DFT results

[PBEsol] ordered Ge₀.₅Si₀.₅O₂ (space group P321), at 6 GPa: cell volume per atom = 14.9 A^3/atom
[optB88-vdW] PtSiTi (space group F-43m): calculated E_gap = 0.90 eV
[rev-vdW-DF2] BiO₃Ru (space group P4mm), at 10 GPa: D(E) averaged from about 0.2 eV below to about 0.2 eV above EF = 0.535 states/eV per atom
[MACE-MPA-0 (machine-learned potential)] RuPdGe (space group P4/nmm) (remark: without LO-TO splitting): highest Γ-point phonon frequency = 212 cm^-1